First-principles data

Na2TaNbO6 in P4/mmm, +2.25% shear strain between [001] and [100] / DFT-PBEsol / computed Eg^dir: 1.992 eV